Relaxed structures from a DFT study of these cases:
- a Si dangling bond (backed by three C) with added SH near the interface of SiO2 on the polar faces of 4H-SiC (model 3)
- a Si dangling bond (backed by three C) near the interface of SiO2 on the polar faces of 4H-SiC (model 3)

They can include metastable forms and reference structures, such as a clean host or a free molecule. Learned potentials proposed many of the starting structures, and made any amorphous part.

A periodic cell (C91H8O62SSi119, charge +1, net moment 1 μB), relaxed in r2SCAN:
281
Lattice="11.0972 0 0 -0.4268 11.089 0 -0.2774 0.1456 26.3739" pbc="T T T"
C 4.124 4.506 0.594
C 3.274 7.496 0.573
C 0.034 0.058 0.734
C 8.03 0.795 0.658
C 5.029 1.534 0.682
C 1.962 2.18 0.726
C 10.129 3.017 0.714
C 7.134 3.769 0.668
C 1.156 5.225 0.728
C 6.311 6.716 0.744
C 5.508 9.654 0.661
C 9.297 5.973 0.779
C 0.331 8.179 0.773
C 8.507 8.989 0.802
C 2.417 10.426 0.818
Si 3.719 2.766 1.222
Si 9.762 1.27 1.263
Si 6.737 2.036 1.296
Si 0.717 3.508 1.326
Si 8.844 4.25 1.309
Si 5.849 4.99 1.292
Si 2.866 5.749 1.252
Si 8.025 7.211 1.327
Si 5.011 7.95 1.286
Si 4.194 10.894 1.27
Si -0.109 6.462 1.354
Si 2.023 8.661 1.36
Si 10.221 9.45 1.393
Si 7.17 10.193 1.355
Si 1.609 0.548 1.614
C 9.728 1.282 3.188
C 6.725 2.027 3.187
C 3.72 2.768 3.15
C 0.747 3.503 3.214
C 8.855 4.243 3.203
C 5.858 4.988 3.182
C 2.883 5.739 3.165
C -0.097 6.466 3.237
C 8.015 7.223 3.215
C 5.008 7.948 3.184
C 2.038 8.676 3.245
C 7.164 10.169 3.228
C 4.168 10.896 3.185
C 10.175 9.432 3.27
C 1.612 0.55 3.399
Si 6.299 0.305 3.838
Si 8.435 2.517 3.827
Si 5.436 3.264 3.808
Si 2.458 4.01 3.818
Si 7.574 5.483 3.827
Si 4.582 6.224 3.821
Si 6.721 8.439 3.837
Si 3.743 9.176 3.849
Si 3.344 1.056 3.874
Si 0.306 1.801 3.898
Si 10.561 4.745 3.851
Si 1.609 6.951 3.861
Si 9.722 7.702 3.869
Si 0.763 9.892 3.937
Si 8.875 10.659 3.863
C 6.3 0.3 5.731
C 8.436 2.519 5.725
C 5.441 3.263 5.708
C 2.461 4.007 5.722
C 10.572 4.746 5.744
C 7.577 5.482 5.723
C 4.586 6.223 5.718
C 6.721 8.434 5.732
C 3.739 9.18 5.745
C 3.328 1.052 5.76
C 0.32 1.795 5.776
C 1.611 6.958 5.753
C 9.719 7.701 5.759
C 0.76 9.907 5.809
C 8.869 10.654 5.755
Si 6.723 2.028 6.343
Si 5.866 4.99 6.342
Si 1.612 0.56 6.399
Si 9.712 1.291 6.378
Si 3.741 2.78 6.362
Si 0.758 3.521 6.381
Si 8.863 4.25 6.351
Si 2.888 5.727 6.37
Si -0.095 6.471 6.384
Si 8.007 7.206 6.363
Si 5.014 7.942 6.365
Si 2.042 8.675 6.405
Si 10.143 9.421 6.408
Si 7.155 10.154 6.364
Si 4.171 10.9 6.376
C 6.719 2.027 8.224
C 3.732 2.78 8.244
C 8.87 4.257 8.232
C 5.861 4.993 8.229
C 8.012 7.21 8.246
C 1.605 0.562 8.291
C 9.715 1.289 8.252
C 0.76 3.522 8.269
C 2.881 5.731 8.261
C -0.092 6.482 8.274
C 5.007 7.94 8.253
C 2.033 8.681 8.293
C 10.143 9.427 8.297
C 7.154 10.148 8.25
C 4.16 10.898 8.257
Si 7.156 3.761 8.834
Si 10.989 0.066 8.927
Si 8.007 0.789 8.859
Si 5.003 1.542 8.869
Si 2.04 2.29 8.918
Si 10.146 3.012 8.875
Si 4.153 4.495 8.887
Si 1.18 5.247 8.916
Si 9.299 5.987 8.883
Si 6.307 6.719 8.867
Si 3.305 7.444 8.922
Si 0.329 8.202 8.947
Si 8.441 8.923 8.918
Si 5.443 9.663 8.881
Si 2.456 10.407 8.915
C 7.998 0.781 10.728
C 7.159 3.767 10.697
C 6.312 6.725 10.744
C 10.979 0.078 10.833
C 4.99 1.543 10.75
C 2.041 2.298 10.825
C 10.145 3.006 10.752
C 4.143 4.498 10.779
C 1.171 5.252 10.817
C 9.313 5.995 10.768
C 3.292 7.44 10.83
C 8.449 8.917 10.828
C 5.437 9.658 10.763
C 2.449 10.411 10.807
C 0.329 8.218 10.868
Si 6.716 2.035 11.284
Si 8.875 4.261 11.32
Si 5.87 4.998 11.313
Si 1.603 0.568 11.441
Si 9.661 1.308 11.425
Si 0.735 3.526 11.421
Si 8.016 7.174 11.44
Si 5.015 7.929 11.395
Si 7.146 10.152 11.385
Si 4.164 10.9 11.39
Si 3.757 2.789 11.471
Si 2.869 5.71 11.484
Si -0.095 6.489 11.479
Si 2.043 8.703 11.501
Si 10.141 9.455 11.512
C 6.713 2.014 13.091
C 8.905 4.272 13.143
C 5.856 5.003 13.128
C 1.606 0.596 13.318
C 9.61 1.322 13.345
C 0.707 3.528 13.298
C 5.019 7.894 13.265
C 7.13 10.131 13.256
C 4.184 10.893 13.267
C 3.792 2.791 13.446
C 2.865 5.681 13.436
C -0.073 6.5 13.41
C 8.025 7.134 13.366
C 2.073 8.725 13.437
C 10.144 9.489 13.468
Si 6.309 0.352 13.769
Si 0.241 1.802 13.845
Si 6.728 8.374 13.845
Si 3.359 1.035 13.919
Si 8.277 2.674 13.866
Si 5.645 3.317 13.897
Si 10.512 4.765 13.915
Si 7.534 5.286 13.896
Si 4.63 6.152 13.878
Si 9.712 7.721 14.018
Si 3.845 9.174 13.97
Si 8.762 10.695 13.985
Si 2.387 3.919 14.054
Si 1.655 6.998 14.06
Si 0.805 10.002 14.076
C 7.158 3.744 15.116
O 6.416 0.584 15.383
O 3.439 0.85 15.538
O 0.108 1.835 15.456
O 10.233 4.796 15.548
O 4.861 5.949 15.486
O 6.673 8.293 15.464
O 4.204 9.167 15.601
O 8.43 10.736 15.626
O 2.053 3.619 15.682
O 1.841 7.136 15.689
O 1.036 10.25 15.713
S 9.773 7.778 16.149
H 7.164 3.738 16.202
H 9.303 9.034 16.235
Si 1.028 2.613 16.531
Si 5.527 8.771 16.502
Si 7.073 11.146 16.457
Si 2.433 0.154 16.599
Si 10.538 4.822 17.145
Si 4.736 6.052 17.091
O 1.732 1.423 17.347
Si 1.887 6.705 17.251
O 6.282 9.981 17.279
O 7.885 1.239 17.464
O 0 3.354 17.529
O 0.653 5.767 17.539
O 3.215 5.846 17.532
O 5.209 7.553 17.512
O 5.564 4.88 17.812
O 2.767 10.513 17.808
O 9.357 5.387 18.095
O 1.833 7.827 18.411
Si 7.602 1.674 18.976
O 7.046 3.185 19.056
Si 5.732 4.111 19.224
O 10.521 7.615 19.43
Si 2.601 10.514 19.422
Si 9.652 6.227 19.477
O 4.468 3.176 19.621
O 6.54 0.668 19.693
Si 0.92 8.204 19.707
O 9.005 1.6 19.783
O 1.167 9.818 19.81
O 3.842 9.59 19.927
O 8.197 6.638 20.027
O 3.09 0.922 20.059
O 5.969 5.221 20.373
O 10.467 5.168 20.411
O 5.915 7.875 20.517
Si 3.86 2.174 20.755
Si 6.788 6.546 20.801
Si 4.793 8.917 21.048
O 1.375 7.628 21.165
Si 6.286 0.59 21.306
Si 9.059 1.685 21.389
O 5.045 1.55 21.672
O 2.929 3.032 21.755
O 9.4 3.183 21.846
O 5.576 10.153 21.769
Si 10.369 4.47 21.859
O 10.147 0.663 21.999
O 7.619 1.208 21.991
O 2.773 5.678 22.097
O 3.84 8.09 22.053
Si 2.476 7.261 22.289
O 7.128 6.391 22.384
O 0.695 4.083 22.492
Si 2.297 4.227 22.63
O 9.669 5.545 22.823
O 8.737 9.641 23.246
Si 8.275 6.002 23.442
Si 9.506 11.057 23.43
O 2.02 7.595 23.852
O -0.121 11.007 24.108
O 2.716 4.175 24.215
O 8.683 7.288 24.318
Si 8.061 8.745 24.411
O 9.048 0.832 24.466
O 7.774 4.932 24.518
O 6.454 8.621 24.519
O 5.286 4.129 24.603
O 7.162 2.44 24.654
O 3.959 9.122 24.677
O 5.966 11.112 24.655
O 4.088 6.409 24.752
Si 3.175 7.734 25.03
Si 3.925 4.825 25.095
Si 7.603 0.998 25.173
Si 6.766 3.883 25.187
Si 5.388 9.683 25.174
Si 0.81 0.392 25.55
O 1.377 1.966 25.701
O 8.541 9.45 25.782
O 1.76 10.581 25.784
H 4.76 1.662 25.957
H 9.883 3.188 25.989
H 0.825 5.363 26.002
H 6.053 6.86 26.023
H 0.05 8.334 26.048
H 9.054 6.135 26.064

A periodic cell (C91H8O62SSi119), relaxed in r2SCAN:
281
Lattice="11.0972 0 0 -0.4268 11.089 0 -0.2774 0.1456 26.3739" pbc="T T T"
C 4.124 4.5 0.598
C 3.273 7.489 0.578
C 0.037 0.057 0.738
C 8.031 0.792 0.662
C 5.029 1.529 0.689
C 1.958 2.188 0.742
C 10.128 3.017 0.718
C 7.134 3.766 0.673
C 1.153 5.225 0.733
C 6.312 6.712 0.749
C 5.508 9.649 0.665
C 9.297 5.971 0.785
C 0.332 8.177 0.781
C 8.509 8.988 0.811
C 2.415 10.414 0.832
Si 3.715 2.756 1.225
Si 9.771 1.267 1.264
Si 6.737 2.03 1.301
Si 0.725 3.502 1.324
Si 8.848 4.246 1.313
Si 5.849 4.985 1.297
Si 2.865 5.743 1.255
Si 8.028 7.208 1.333
Si 5.011 7.945 1.289
Si 4.188 10.888 1.271
Si -0.105 6.46 1.358
Si 2.028 8.661 1.363
Si 10.228 9.45 1.396
Si 7.173 10.188 1.359
Si 1.624 0.548 1.61
C 9.728 1.28 3.191
C 6.726 2.025 3.191
C 3.721 2.765 3.155
C 0.746 3.503 3.219
C 8.854 4.24 3.207
C 5.858 4.984 3.186
C 2.883 5.734 3.168
C -0.098 6.463 3.242
C 8.015 7.221 3.22
C 5.008 7.945 3.188
C 7.164 10.167 3.232
C 4.168 10.892 3.188
C 2.038 8.669 3.251
C 10.176 9.429 3.274
C 1.613 0.547 3.4
Si 6.3 0.302 3.84
Si 8.438 2.513 3.828
Si 5.435 3.26 3.81
Si 2.457 4.005 3.818
Si 7.575 5.479 3.829
Si 4.582 6.219 3.822
Si 6.722 8.436 3.839
Si 3.343 1.052 3.875
Si 0.31 1.797 3.897
Si 10.564 4.74 3.852
Si 1.609 6.947 3.862
Si 9.725 7.7 3.87
Si 3.742 9.172 3.851
Si 0.766 9.889 3.936
Si 8.878 10.656 3.863
C 6.3 0.298 5.734
C 8.436 2.516 5.728
C 5.441 3.26 5.712
C 2.461 4.004 5.724
C 10.571 4.743 5.747
C 7.577 5.48 5.726
C 4.585 6.22 5.721
C 6.72 8.431 5.734
C 3.739 9.177 5.748
C 3.329 1.049 5.763
C 0.32 1.792 5.778
C 1.61 6.954 5.757
C 9.719 7.699 5.762
C 0.76 9.905 5.81
C 8.868 10.652 5.757
Si 6.722 2.027 6.343
Si 5.865 4.988 6.343
Si 1.611 0.557 6.398
Si 9.712 1.289 6.377
Si 3.74 2.778 6.362
Si 0.757 3.518 6.379
Si 8.863 4.248 6.351
Si 2.886 5.724 6.37
Si -0.097 6.468 6.384
Si 8.007 7.204 6.362
Si 5.013 7.939 6.365
Si 2.04 8.673 6.404
Si 10.143 9.419 6.406
Si 7.155 10.153 6.363
Si 4.17 10.898 6.376
C 6.72 2.024 8.227
C 3.732 2.777 8.245
C 8.87 4.253 8.234
C 5.862 4.99 8.231
C 8.012 7.207 8.247
C 1.605 0.559 8.292
C 9.715 1.286 8.253
C 0.761 3.518 8.271
C 2.881 5.727 8.263
C -0.092 6.479 8.276
C 5.008 7.937 8.254
C 2.033 8.678 8.294
C 10.144 9.424 8.298
C 7.155 10.145 8.251
C 4.161 10.895 8.259
Si 7.155 3.759 8.834
Si 10.988 0.064 8.924
Si 8.007 0.788 8.857
Si 5.002 1.541 8.867
Si 2.039 2.288 8.915
Si 10.145 3.01 8.873
Si 4.152 4.493 8.885
Si 1.178 5.244 8.914
Si 9.298 5.984 8.881
Si 6.306 6.717 8.865
Si 3.304 7.442 8.92
Si 0.327 8.199 8.944
Si 8.441 8.921 8.915
Si 5.443 9.661 8.879
Si 2.456 10.405 8.913
C 7.999 0.778 10.729
C 7.16 3.763 10.699
C 6.313 6.721 10.745
C 10.98 0.075 10.834
C 4.992 1.539 10.751
C 2.042 2.294 10.825
C 10.145 3.003 10.753
C 4.144 4.494 10.779
C 1.171 5.248 10.818
C 9.314 5.991 10.769
C 3.294 7.436 10.831
C 8.45 8.914 10.828
C 5.438 9.654 10.764
C 2.45 10.407 10.808
C 0.33 8.214 10.869
Si 6.719 2.03 11.281
Si 8.878 4.256 11.317
Si 5.872 4.992 11.31
Si 1.605 0.563 11.436
Si 9.664 1.303 11.42
Si 0.737 3.521 11.416
Si 8.018 7.169 11.435
Si 5.017 7.924 11.39
Si 7.148 10.148 11.381
Si 4.166 10.895 11.385
Si 3.759 2.784 11.466
Si 2.87 5.705 11.478
Si -0.093 6.484 11.474
Si 2.044 8.698 11.496
Si 10.142 9.45 11.506
C 6.713 2.012 13.091
C 8.905 4.27 13.142
C 5.857 5 13.127
C 1.607 0.592 13.317
C 9.611 1.319 13.345
C 0.708 3.524 13.298
C 5.02 7.892 13.265
C 7.13 10.129 13.256
C 4.184 10.89 13.267
C 3.792 2.788 13.446
C 2.865 5.679 13.435
C -0.072 6.497 13.41
C 8.025 7.132 13.365
C 2.073 8.722 13.437
C 10.144 9.486 13.467
Si 6.311 0.349 13.764
Si 0.243 1.797 13.84
Si 6.729 8.371 13.839
Si 3.361 1.031 13.914
Si 8.28 2.669 13.861
Si 5.646 3.313 13.892
Si 10.514 4.761 13.909
Si 7.535 5.282 13.891
Si 4.63 6.149 13.872
Si 2.389 3.916 14.048
Si 9.712 7.716 14.013
Si 3.845 9.171 13.965
Si 8.764 10.691 13.98
Si 1.655 6.993 14.055
Si 0.806 9.998 14.071
C 7.16 3.739 15.114
O 6.415 0.579 15.382
O 3.441 0.848 15.537
O 0.111 1.831 15.454
O 10.24 4.793 15.547
O 4.859 5.949 15.485
O 6.675 8.292 15.462
O 4.202 9.163 15.601
O 8.432 10.733 15.625
O 2.056 3.617 15.681
O 1.841 7.129 15.688
O 1.037 10.246 15.712
S 9.775 7.773 16.147
H 7.166 3.732 16.199
H 9.303 9.027 16.235
Si 1.032 2.61 16.525
Si 5.527 8.769 16.496
Si 7.074 11.141 16.452
Si 2.434 0.151 16.594
Si 10.542 4.817 17.142
Si 4.737 6.051 17.086
Si 1.888 6.702 17.248
O 1.734 1.42 17.346
O 6.282 9.977 17.278
O 7.885 1.231 17.465
O 0.005 3.35 17.528
O 0.656 5.762 17.547
O 3.218 5.846 17.536
O 5.212 7.551 17.51
O 5.563 4.878 17.809
O 2.767 10.511 17.806
O 9.361 5.379 18.096
O 1.834 7.824 18.411
Si 7.602 1.668 18.975
O 7.046 3.18 19.054
Si 5.733 4.108 19.221
O 10.524 7.61 19.433
Si 2.602 10.51 19.419
Si 9.656 6.22 19.476
O 4.469 3.172 19.619
O 6.536 0.666 19.692
Si 0.923 8.199 19.709
O 9.003 1.594 19.785
O 1.169 9.814 19.809
O 3.844 9.587 19.926
O 8.199 6.631 20.026
O 3.089 0.918 20.056
O 5.97 5.218 20.369
O 10.471 5.162 20.412
O 5.92 7.872 20.517
Si 3.857 2.171 20.753
Si 6.791 6.541 20.802
Si 4.794 8.913 21.047
O 1.379 7.626 21.166
Si 6.284 0.588 21.306
Si 9.057 1.68 21.393
O 5.04 1.546 21.671
O 2.926 3.032 21.749
O 9.402 3.179 21.843
O 5.577 10.15 21.765
Si 10.37 4.467 21.862
O 10.14 0.655 22.001
O 7.613 1.213 21.989
O 3.843 8.084 22.048
O 2.77 5.675 22.096
Si 2.477 7.258 22.296
O 7.129 6.381 22.383
O 0.696 4.08 22.493
Si 2.299 4.224 22.635
O 9.668 5.544 22.819
O 8.741 9.638 23.251
Si 8.274 5.996 23.447
Si 9.507 11.055 23.441
O 2.02 7.595 23.853
O -0.121 11.013 24.11
O 2.723 4.168 24.213
O 8.681 7.285 24.314
Si 8.062 8.744 24.418
O 9.038 0.834 24.461
O 7.779 4.918 24.515
O 6.455 8.617 24.516
O 5.29 4.137 24.604
O 7.15 2.433 24.657
O 4.079 6.405 24.75
O 3.964 9.113 24.675
O 5.966 11.105 24.657
Si 3.171 7.733 25.042
Si 3.926 4.822 25.105
Si 7.599 0.994 25.183
Si 6.765 3.878 25.197
Si 5.389 9.676 25.183
Si 0.825 0.393 25.557
O 1.364 1.968 25.695
O 8.54 9.448 25.785
O 1.749 10.549 25.78
H 4.759 1.658 25.963
H 9.883 3.187 25.994
H 0.821 5.365 26.008
H 6.053 6.855 26.028
H 9.056 6.131 26.07
H 0.054 8.334 26.056

A periodic cell (C91H8O62SSi119), relaxed in r2SCAN:
281
Lattice="11.0972 0 0 -0.4268 11.089 0 -0.2774 0.1456 26.3739" pbc="T T T"
C 4.127 4.502 0.594
C 3.277 7.491 0.574
C 0.041 0.059 0.733
C 8.035 0.795 0.658
C 5.032 1.532 0.685
C 1.962 2.19 0.738
C 10.132 3.019 0.714
C 7.137 3.769 0.668
C 1.157 5.228 0.73
C 6.316 6.715 0.745
C 5.512 9.651 0.661
C 9.301 5.973 0.78
C 0.336 8.179 0.776
C 8.513 8.99 0.807
C 2.418 10.416 0.827
Si 3.719 2.758 1.221
Si 9.775 1.27 1.26
Si 6.74 2.033 1.297
Si 0.729 3.504 1.32
Si 8.852 4.249 1.308
Si 5.853 4.988 1.292
Si 2.869 5.746 1.251
Si 8.032 7.21 1.328
Si 5.015 7.947 1.285
Si 4.192 10.89 1.267
Si -0.102 6.463 1.353
Si 2.032 8.664 1.359
Si 10.232 9.453 1.392
Si 7.176 10.191 1.355
Si 1.628 0.55 1.606
C 9.733 1.282 3.186
C 6.73 2.027 3.187
C 3.726 2.767 3.151
C 0.75 3.505 3.215
C 8.858 4.243 3.203
C 5.862 4.987 3.182
C 2.888 5.737 3.164
C -0.094 6.466 3.238
C 8.02 7.223 3.216
C 5.013 7.947 3.184
C 2.043 8.671 3.247
C 7.168 10.169 3.228
C 4.172 10.894 3.184
C 10.18 9.432 3.27
C 1.618 0.549 3.396
Si 6.304 0.304 3.836
Si 8.443 2.515 3.824
Si 5.44 3.262 3.807
Si 2.462 4.007 3.814
Si 10.569 4.742 3.847
Si 7.58 5.481 3.825
Si 4.587 6.221 3.819
Si 6.726 8.438 3.835
Si 3.746 9.174 3.847
Si 3.348 1.054 3.872
Si 0.315 1.799 3.893
Si 1.614 6.95 3.858
Si 9.729 7.702 3.866
Si 0.771 9.892 3.932
Si 8.883 10.659 3.859
C 6.305 0.3 5.73
C 8.441 2.518 5.724
C 5.447 3.263 5.708
C 2.466 4.006 5.72
C 10.576 4.746 5.743
C 7.582 5.482 5.723
C 4.59 6.223 5.718
C 6.726 8.434 5.731
C 3.744 9.179 5.745
C 3.334 1.051 5.759
C 0.325 1.794 5.774
C 1.615 6.956 5.753
C 9.724 7.701 5.758
C 0.765 9.907 5.806
C 8.873 10.654 5.753
Si 6.728 2.029 6.34
Si 8.868 4.25 6.348
Si 5.87 4.991 6.34
Si 1.616 0.56 6.393
Si 9.717 1.291 6.373
Si 3.746 2.78 6.358
Si 0.762 3.521 6.375
Si 2.891 5.726 6.366
Si -0.092 6.471 6.38
Si 8.012 7.206 6.359
Si 5.018 7.942 6.362
Si 2.045 8.675 6.399
Si 10.148 9.421 6.402
Si 7.161 10.155 6.36
Si 4.176 10.9 6.373
C 9.721 1.288 8.249
C 6.726 2.026 8.223
C 3.739 2.779 8.241
C 8.876 4.256 8.231
C 5.868 4.992 8.228
C 8.018 7.209 8.245
C 7.161 10.147 8.249
C 1.611 0.561 8.287
C 0.766 3.521 8.266
C 2.887 5.73 8.259
C -0.086 6.481 8.272
C 5.015 7.939 8.252
C 2.039 8.68 8.29
C 10.149 9.426 8.294
C 4.167 10.898 8.255
Si 7.16 3.76 8.83
Si 10.994 0.066 8.92
Si 8.012 0.789 8.854
Si 5.008 1.543 8.864
Si 2.046 2.29 8.91
Si 10.151 3.012 8.868
Si 4.158 4.496 8.882
Si 1.184 5.246 8.909
Si 9.303 5.987 8.877
Si 6.313 6.719 8.864
Si 3.311 7.444 8.915
Si 0.333 8.201 8.939
Si 8.447 8.922 8.914
Si 5.449 9.663 8.877
Si 2.462 10.407 8.908
C 8.006 0.778 10.727
C 4.998 1.542 10.748
C 10.152 3.004 10.747
C 7.165 3.764 10.695
C 6.322 6.724 10.746
C -0.11 0.076 10.829
C 2.049 2.297 10.819
C 4.15 4.497 10.777
C 1.178 5.251 10.813
C 9.32 5.993 10.766
C 3.301 7.439 10.826
C 8.457 8.915 10.83
C 5.446 9.657 10.762
C 2.457 10.41 10.802
C 0.337 8.216 10.863
Si 6.725 2.03 11.279
Si 8.883 4.256 11.31
Si 5.878 4.994 11.308
Si 1.612 0.567 11.428
Si 9.671 1.304 11.417
Si 0.743 3.524 11.41
Si 8.028 7.17 11.438
Si 5.024 7.927 11.387
Si 7.156 10.148 11.383
Si 4.173 10.898 11.382
Si 3.765 2.787 11.462
Si 2.876 5.709 11.475
Si -0.087 6.487 11.47
Si 2.052 8.701 11.488
Si 10.152 9.452 11.504
C 6.72 2.011 13.089
C 8.909 4.269 13.133
C 5.861 5.001 13.125
C 1.615 0.6 13.31
C 9.619 1.319 13.338
C 0.714 3.528 13.29
C 5.025 7.894 13.26
C 7.139 10.127 13.259
C 4.19 10.892 13.263
C 3.798 2.792 13.444
C 2.869 5.684 13.436
C -0.069 6.503 13.404
C 8.033 7.13 13.377
C 2.081 8.726 13.427
C 10.159 9.488 13.464
Si 6.318 0.349 13.766
Si 0.247 1.803 13.834
Si 6.732 8.372 13.843
Si 3.367 1.035 13.909
Si 8.288 2.667 13.856
Si 5.652 3.313 13.89
Si 10.516 4.763 13.9
Si 7.54 5.277 13.886
Si 4.636 6.152 13.869
Si 2.393 3.92 14.045
Si 1.655 6.998 14.046
Si 9.716 7.725 14.019
Si 3.851 9.174 13.96
Si 0.817 10.008 14.049
Si 8.773 10.691 13.993
C 7.168 3.738 15.11
O 6.407 0.575 15.383
O 0.117 1.836 15.447
O 3.431 0.844 15.531
O 10.231 4.765 15.531
O 4.861 5.949 15.482
O 6.652 8.27 15.461
O 4.195 9.165 15.598
O 8.436 10.772 15.62
O 2.057 3.624 15.678
O 1.8 7.162 15.685
O 1.026 10.24 15.706
H 7.176 3.729 16.196
S 9.593 7.846 16.157
H -0.496 8.73 16.27
Si 7.08 11.142 16.447
Si 1.027 2.622 16.522
Si 5.52 8.772 16.497
Si 2.424 0.158 16.591
Si 10.531 4.836 17.122
Si 4.73 6.056 17.082
Si 1.877 6.71 17.239
O 1.726 1.427 17.341
O 6.282 9.978 17.271
O 7.868 1.239 17.464
O 0.005 3.371 17.521
O 0.641 5.781 17.538
O 3.204 5.851 17.513
O 5.196 7.556 17.513
O 5.55 4.883 17.811
O 2.75 10.512 17.803
O 9.347 5.391 18.08
O 1.824 7.834 18.401
Si 7.592 1.673 18.973
O 7.039 3.187 19.057
Si 5.725 4.113 19.222
O 10.52 7.613 19.425
Si 2.596 10.514 19.418
Si 9.648 6.224 19.464
O 4.462 3.178 19.622
O 6.526 0.673 19.693
Si 0.918 8.2 19.708
O 8.994 1.597 19.781
O 1.163 9.816 19.812
O 3.838 9.591 19.92
O 8.193 6.636 20.019
O 3.085 0.922 20.054
O 5.962 5.226 20.369
O 10.462 5.163 20.397
O 5.917 7.88 20.51
Si 3.852 2.175 20.754
Si 6.787 6.549 20.797
Si 4.791 8.919 21.042
O 1.377 7.623 21.161
Si 6.278 0.594 21.306
Si 9.053 1.682 21.388
O 5.034 1.551 21.673
O 2.917 3.032 21.749
O 9.4 3.182 21.837
O 5.57 10.156 21.763
Si 10.365 4.472 21.851
O 10.138 0.659 21.996
O 7.609 1.216 21.988
O 3.84 8.088 22.041
O 2.773 5.676 22.091
Si 2.477 7.259 22.292
O 7.125 6.393 22.378
O 0.691 4.092 22.485
Si 2.294 4.228 22.633
O 9.661 5.55 22.806
O 8.746 9.64 23.247
Si 8.27 6.002 23.44
Si 9.51 11.059 23.436
O 2.022 7.596 23.849
O -0.117 11.019 24.104
O 2.72 4.174 24.211
O 8.683 7.287 24.31
Si 8.066 8.747 24.414
O 9.041 0.836 24.457
O 7.773 4.924 24.507
O 6.459 8.621 24.512
O 5.288 4.133 24.6
O 7.155 2.437 24.653
O 4.082 6.406 24.745
O 3.968 9.114 24.671
O 5.968 11.109 24.653
Si 3.175 7.734 25.038
Si 3.926 4.823 25.101
Si 7.602 0.997 25.179
Si 6.765 3.881 25.192
Si 5.392 9.679 25.179
Si 0.829 0.396 25.552
O 1.368 1.971 25.691
O 8.544 9.45 25.782
O 1.753 10.552 25.776
H 4.763 1.66 25.96
H 9.887 3.189 25.989
H 0.826 5.368 26.004
H 6.057 6.858 26.024
H 9.06 6.133 26.066
H 0.058 8.336 26.052
